Calculated properties

| crystal | symmetry | system | functional | remark | result | expt. |
|---|---|---|---|---|---|---|
| hexagonal ScPt2Zn | P63/mmc | - | PET-OMAD-S (machine-learned potential) | - | formation energy -0.90 eV/atom | - |
| monoclinic PdTeO3 | P21/m | H_O (3-fold site), 1 out of 18 | DFT-r2SCAN | - | total magnetization of the cell 1 μ_B; maximum site-projected spin moment 0.293 μ_B | - |
| monoclinic potassium tetrafluoromanganate(III) | P21/c | (010)-oriented surface, 11.5 Å slab | DFT-PBEsol | - | conduction band minimum below the vacuum level 3.98 eV | - |
| CaMo2O4 | Cmcm | - | AM05 | - | density of states N(E) averaged over approximately E_F ± 0.4 eV 0.299 states/eV per atom | - |
| rhombohedral lutetium oxide | R-3c | (0001)-oriented surface, 7.4 Å slab | DFT-HSE06 | - | calculated direct gap E_g,dir 3.693 eV | bulk Lu2O3 (cubic, Ia-3): band gap 5.8 eV |
| rhombohedral Ta7V6 | R-3m | - | DFT-r2SCAN | - | density of states N(E) averaged over approximately E_F ± 0.4 eV 0.966 states/eV per atom | - |
| orthorhombic TaW3Mo4 | Pmmm | neutral Vac_Mo (next to 8 W), relative to the pure elements, supercell of 32 atoms | DFT-r2SCAN | - | defect formation energy 3.81 eV | - |
| hexagonal Ti5In3 | P63/mcm | Al_In, 1 out of 12 | DFT-r2SCAN | - | substitution energy -0.42 eV | - |
| tetragonal CoPd5As | P4/mmm | - | DFT-PBEsol | - | density of states N(E) averaged over approximately E_F ± 0.4 eV 0.791 states/eV per atom; maximum site-projected spin moment 2.235 μ_B | - |
| orthorhombic Mg2Cd4SeTe5 | Pmm2 | neutral Vac_Cd (site 3 of 4), supercell size: 24 atoms | DFT-r2SCAN | doubtful: the moment doesn't fit the electron count, so bands are partly filled on this k-mesh | total magnetization of the cell 1.216 μ_B; maximum site-projected spin moment 0.276 μ_B | - |
| tetragonal CuGa4Al | I4/mcm | In_Al, 1 out of 4 | BEEF-vdW | doubtful: it includes the strain energy of another functional's geometry | substitution energy 0.46 eV | - |
| orthorhombic AgCoF4 | Cmmm | - | PBEsol+DMFT | not the ground state | largest long-lived d-shell local moment in the paramagnetic state 2.835 μ_B; largest instantaneous d-electron local moment 2.866 μ_B | - |